DFT-r2SCAN gives Ba2NiMn2O5 [I-4m2] a maximum spin polarization of the current over all directions of 0.0 %, a maximum altermagnetic spin splitting of 0.00 eV and an average AM spin splitting of 0.000 eV. r2SCAN+U gives CoB2O4 [C2/c] a maximum spin polarization of the current over all directions of 0.0 %, a maximum altermagnetic spin splitting of 0.00 eV and an average AM spin splitting of 0.000 eV. r2SCAN+U gives CrSnOsO6 [P42nm, no. 102] a maximum spin polarization of the current over all directions of 0.0 %, a maximum altermagnetic spin splitting of 0.00 eV, an average AM spin splitting of 0.000 eV and an energy of the lowest non-altermagnetic order relative to the lowest altermagnetic order of -37.0 meV per magnetic atom. r2SCAN+U gives CrOsO4 [P-421m, no. 113] a maximum spin polarization of the current over all directions of 0.0 %, a maximum altermagnetic spin splitting of 0.00 eV, an average AM spin splitting of 0.000 eV and an energy of the lowest non-altermagnetic order relative to the lowest altermagnetic order of -18.1 meV per magnetic atom.